We ran ωB97M-V//ωB97X-D3(BJ) on the gas-phase reaction Si(CH3)2(N(CH3)2)2 + SiH(NH2)3 → SiH(CH3)2(N(CH3)2) + Si(NH2)3(N(CH3)2) (second reactant: a molecular model of a hydride on nitride; surface modeled: silicon nitride) and found that its Eckart tunnelling correction κ for the highest-energy TS at 100 °C is 1, its Eckart tunnelling correction κ for the highest-energy TS at 200 °C is 1, its Eckart tunnelling correction κ for the highest-energy TS at 300 °C is 1 and its Eckart tunnelling correction κ for the highest-energy TS at 400 °C is 1.

We ran ωB97M-V//ωB97X-D3(BJ) on the gas-phase reaction Ru(C2H5)Cp(CO)2 + cyclo[NHSiH2NHSiH2] → Ru(cyclo[NSiH2NHSiH2])Cp(CO)2 + C2H6 (second reactant: a molecular model of a silazane ring of two Si; surface modeled: silicon nitride) and found that its Eckart tunnelling correction κ for the highest-energy TS at 100 °C is 3.6, its Eckart tunnelling correction κ for the highest-energy TS at 200 °C is 2, its Eckart tunnelling correction κ for the highest-energy TS at 300 °C is 1.6 and its Eckart tunnelling correction κ for the highest-energy TS at 400 °C is 1.4.

We ran ωB97M-V//ωB97X-D3(BJ) on the gas-phase ligand-exchange reaction SiCl(CH3)3 + Si2H6 → SiHCl(CH3)2 + CH3SiH2SiH3 and found that its Eckart tunnelling correction κ for the highest-energy TS at 100 °C is 1.1, its Eckart tunnelling correction κ for the highest-energy TS at 200 °C is 1, its Eckart tunnelling correction κ for the highest-energy TS at 300 °C is 1 and its Eckart tunnelling correction κ for the highest-energy TS at 400 °C is 1.

We ran ωB97M-V//ωB97X-D3(BJ) on the gas-phase ligand-exchange reaction SiCl(CH3)3 + Zn(C2H5)2 → Si(CH2CH3)(CH3)3 + Zn(C2H5)Cl and found that its Eckart tunnelling correction κ for the highest-energy TS at 100 °C is 1, its Eckart tunnelling correction κ for the highest-energy TS at 200 °C is 1, its Eckart tunnelling correction κ for the highest-energy TS at 300 °C is 1 and its Eckart tunnelling correction κ for the highest-energy TS at 400 °C is 1.

When the gas-phase reaction Al(CH3CH(CH3)O)(CH3)2 + SiF(OH)(OSiH3)2 → Al(OSiF(OSiH3)2)(CH3CH(CH3)O)(CH3) + CH4 (second reactant: a molecular model of a silanol beside a fluoride; surface modeled: silica) is calculated with ωB97M-V//ωB97X-D3(BJ), the Eckart tunnelling correction κ for the highest-energy TS at 100 °C is 1, the Eckart tunnelling correction κ for the highest-energy TS at 200 °C is 1, the Eckart tunnelling correction κ for the highest-energy TS at 300 °C is 1 and the Eckart tunnelling correction κ for the highest-energy TS at 400 °C is 1.

We ran ωB97M-V//ωB97X-D3(BJ) on the gas-phase protolysis NbF5 + (CH3)2NNH2 → Nb(CH3N(CH3)NH)F4 + HF and found that its Eckart tunnelling correction κ for the highest-energy TS at 100 °C is 1, its Eckart tunnelling correction κ for the highest-energy TS at 200 °C is 1, its Eckart tunnelling correction κ for the highest-energy TS at 300 °C is 1 and its Eckart tunnelling correction κ for the highest-energy TS at 400 °C is 1.

When the gas-phase reaction Si(CH3)3(OCH3) + Si(OH)3(Si(OH)3) → Si(CH3)3(Si(OH)3) + Si(OH)3(OCH3) (second reactant: a molecular model of an oxygen vacancy, which is an Si-Si bond; surface modeled: silica) is calculated with ωB97M-V//ωB97X-D3(BJ), the Eckart tunnelling correction κ for the highest-energy TS at 100 °C is 1, the Eckart tunnelling correction κ for the highest-energy TS at 200 °C is 1, the Eckart tunnelling correction κ for the highest-energy TS at 300 °C is 1 and the Eckart tunnelling correction κ for the highest-energy TS at 400 °C is 1.

When the vapor-phase abstraction reaction of AlF3 with hydrogen atoms producing AlF2 and HF is calculated with ωB97M-V//ωB97X-D3(BJ), the Eckart tunnelling correction κ for the highest-energy TS at 100 °C is 1, the Eckart tunnelling correction κ for the highest-energy TS at 200 °C is 1, the Eckart tunnelling correction κ for the highest-energy TS at 300 °C is 1 and the Eckart tunnelling correction κ for the highest-energy TS at 400 °C is 1.

When gas-phase silyl group transfer between B(CH3)3 and SiH4 producing CH3B(CH3)SiH3 and CH4 is calculated with ωB97M-V//ωB97X-D3(BJ), the Eckart tunnelling correction κ for the highest-energy TS at 100 °C is 2, the Eckart tunnelling correction κ for the highest-energy TS at 200 °C is 1.5, the Eckart tunnelling correction κ for the highest-energy TS at 300 °C is 1.3 and the Eckart tunnelling correction κ for the highest-energy TS at 400 °C is 1.2.

We ran ωB97M-V//ωB97X-D3(BJ) on the gas-phase protolysis RhCp(CO)2 + HI → RhI(CO)2 + CpH and found that its Eckart tunnelling correction κ for the highest-energy TS at 100 °C is 2.5, its Eckart tunnelling correction κ for the highest-energy TS at 200 °C is 1.8, its Eckart tunnelling correction κ for the highest-energy TS at 300 °C is 1.5 and its Eckart tunnelling correction κ for the highest-energy TS at 400 °C is 1.3.

We ran ωB97M-V//ωB97X-D3(BJ) on the gas-phase reaction SiCl3(CH2CH2CH3) + Si(OH)(OSiH3)3 → Si(OSiH3)3(OSiCl2(CH2CH2CH3)) + HCl (second reactant: a molecular model of a lone silanol; surface modeled: silica) and found that its Eckart tunnelling correction κ for the highest-energy TS at 100 °C is 1, its Eckart tunnelling correction κ for the highest-energy TS at 200 °C is 1, its Eckart tunnelling correction κ for the highest-energy TS at 300 °C is 1 and its Eckart tunnelling correction κ for the highest-energy TS at 400 °C is 1.

When the gas-phase reaction Hf(MeCp)2(CH3)2 + Si(NH2)4 → Hf(NHSi(NH2)3)(MeCp)(CH3)2 + MeCpH (second reactant: a molecular model of an amino group; surface modeled: silicon nitride; MeCpH: 1-methylcyclopentadiene) is calculated with ωB97M-V//ωB97X-D3(BJ) (remark: another of the model's groups binds in the highest saddle, which may lie too low), the Eckart tunnelling correction κ for the highest-energy TS at 100 °C is 5.8, the Eckart tunnelling correction κ for the highest-energy TS at 200 °C is 2.7, the Eckart tunnelling correction κ for the highest-energy TS at 300 °C is 1.9 and the Eckart tunnelling correction κ for the highest-energy TS at 400 °C is 1.6.

We ran ωB97M-V//ωB97X-D3(BJ) on the gas-phase reaction CoCp(CO) + SiH3OH → CoH(OSiH3)Cp(CO) (second reactant: a molecular model of a lone silanol, in its smallest model; surface modeled: silica) and found that its κ_Eckart (singlet path, highest TS, 100 °C) is 2.9, its κ_Eckart (singlet path, highest TS, 200 °C) is 1.9, its κ_Eckart (singlet path, highest TS, 300 °C) is 1.5 and its κ_Eckart (singlet path, highest TS, 400 °C) is 1.4.

When the gas-phase reaction HF + cyclo[OSiH2OSiH2OSiH2OSiH2] → HOSiH2OSiH2OSiH2OSiH2F (second reactant: a molecular model of a siloxane ring of four Si; surface modeled: silica) is calculated with ωB97M-V//ωB97X-D3(BJ), the Eckart tunnelling correction κ for the highest-energy TS at 100 °C is 1.3, the Eckart tunnelling correction κ for the highest-energy TS at 200 °C is 1.2, the Eckart tunnelling correction κ for the highest-energy TS at 300 °C is 1.1 and the Eckart tunnelling correction κ for the highest-energy TS at 400 °C is 1.1.

We ran ωB97M-V//ωB97X-D3(BJ) on the gas-phase reaction Mo(cyclo[CH2CHCHCHCHCHCH])(CO)2 + C6H5OH → MoH(cyclo[CH2CHCHCHCHCHCH])(OC6H5)(CO)2 (second reactant: a molecular model of a phenolic hydroxyl; surface modeled: an oxidised carbon mask, or a resist) and found that its Eckart tunnelling correction κ for the highest-energy TS at 100 °C is 1.2, its Eckart tunnelling correction κ for the highest-energy TS at 200 °C is 1.1, its Eckart tunnelling correction κ for the highest-energy TS at 300 °C is 1.1 and its Eckart tunnelling correction κ for the highest-energy TS at 400 °C is 1.

We ran ωB97M-V//ωB97X-D3(BJ) on the formation of RuO2(OHCH2O)(OH) from RuO4 and CH3OH via gas-phase addition (remark: spin-contaminated) and found that its Eckart tunnelling correction κ for the highest-energy TS at 100 °C is 3, its Eckart tunnelling correction κ for the highest-energy TS at 200 °C is 1.9, its Eckart tunnelling correction κ for the highest-energy TS at 300 °C is 1.5 and its Eckart tunnelling correction κ for the highest-energy TS at 400 °C is 1.4.

When the gas-phase reaction Ru(chd)(CO)2 + B(OH)(OSiH3)2 → RuH(OB(OSiH3)2)(chd)(CO)2 (second reactant: a molecular model of boron's hydroxyl; surface modeled: silica; chd: 1,3-cyclohexadiene) is calculated with ωB97M-V//ωB97X-D3(BJ), the Eckart tunnelling correction κ for the highest-energy TS at 100 °C is 2.8, the Eckart tunnelling correction κ for the highest-energy TS at 200 °C is 1.8, the Eckart tunnelling correction κ for the highest-energy TS at 300 °C is 1.5 and the Eckart tunnelling correction κ for the highest-energy TS at 400 °C is 1.3.

When the gas-phase protolysis MoF6 + HCOOH → Mo(HCOO)F5 + HF is calculated with ωB97M-V//ωB97X-D3(BJ) (ωB97X-V for some structures), the Eckart tunnelling correction κ for the highest-energy TS at 100 °C is 1, the Eckart tunnelling correction κ for the highest-energy TS at 200 °C is 1, the Eckart tunnelling correction κ for the highest-energy TS at 300 °C is 1 and the Eckart tunnelling correction κ for the highest-energy TS at 400 °C is 1.

When the gas-phase ligand-exchange reaction BCl3 + SiH4 → BHCl2 + SiH3Cl is calculated with ωB97M-V//ωB97X-D3(BJ), the Eckart tunnelling correction κ for the highest-energy TS at 100 °C is 1.1, the Eckart tunnelling correction κ for the highest-energy TS at 200 °C is 1, the Eckart tunnelling correction κ for the highest-energy TS at 300 °C is 1 and the Eckart tunnelling correction κ for the highest-energy TS at 400 °C is 1.

We ran ωB97M-V//ωB97X-D3(BJ) on the gas-phase ligand-exchange reaction MoF6 + SiH(CH3)3 → MoHF5 + SiF(CH3)3 and found that its Eckart tunnelling correction κ for the highest-energy TS at 100 °C is 1, its Eckart tunnelling correction κ for the highest-energy TS at 200 °C is 1, its Eckart tunnelling correction κ for the highest-energy TS at 300 °C is 1 and its Eckart tunnelling correction κ for the highest-energy TS at 400 °C is 1.

We ran ωB97M-V//ωB97X-D3(BJ) on the gas-phase reaction CH3CH2OH + Si(O)(OSiH3)3 → CH2CH2OH + Si(OH)(OSiH3)3 (second reactant: a molecular model of a non-bridging oxygen, which is an Si-O radical; surface modeled: silica) and found that its Eckart tunnelling correction κ for the highest-energy TS at 100 °C is 1, its Eckart tunnelling correction κ for the highest-energy TS at 200 °C is 1, its Eckart tunnelling correction κ for the highest-energy TS at 300 °C is 1 and its Eckart tunnelling correction κ for the highest-energy TS at 400 °C is 1.

We ran ωB97M-V//ωB97X-D3(BJ) on the gas-phase silylation Rh(hfac)(CO)2 + Si2H6 → Rh(SiH3)(CO)2 + SiH3OC(CF3)(CHC(CF3)(O)) (hfac: hexafluoroacetylacetonate) and found that its Eckart tunnelling correction κ for the highest-energy TS at 100 °C is 1, its Eckart tunnelling correction κ for the highest-energy TS at 200 °C is 1, its Eckart tunnelling correction κ for the highest-energy TS at 300 °C is 1 and its Eckart tunnelling correction κ for the highest-energy TS at 400 °C is 1.

When gas-phase silyl group transfer between NbCl5 and SiHCl3 producing Nb(SiCl3)Cl4 and HCl is calculated with ωB97M-V//ωB97X-D3(BJ), the Eckart tunnelling correction κ for the highest-energy TS at 100 °C is 1.1, the Eckart tunnelling correction κ for the highest-energy TS at 200 °C is 1.1, the Eckart tunnelling correction κ for the highest-energy TS at 300 °C is 1 and the Eckart tunnelling correction κ for the highest-energy TS at 400 °C is 1.

We ran ωB97M-V//ωB97X-D3(BJ) on the gas-phase silylation CrO2Cl2 + SiH4 → CrO2(SiH3)Cl + HCl and found that its Eckart tunnelling correction κ for the highest-energy TS at 100 °C is 1.4, its Eckart tunnelling correction κ for the highest-energy TS at 200 °C is 1.2, its Eckart tunnelling correction κ for the highest-energy TS at 300 °C is 1.1 and its Eckart tunnelling correction κ for the highest-energy TS at 400 °C is 1.1.